Computed values

We ran DFT-r2SCAN on Br<sub>5</sub>PRb<sub>2</sub> in No. 107 and found that its E<sub>f</sub> is -1.30 eV/atom.